CaSiN2 (space group Pbca, no. 61) by r2SCAN meta-GGA -> C11 249 GPa, C12 33.4 GPa, C13 125 GPa, C22 266 GPa, C23 114 GPa, C33 295 GPa
BaSr2FeO5 (space group Immm) by r2SCAN+U -> C44 12.2 GPa, C55 59.2 GPa, C66 37.8 GPa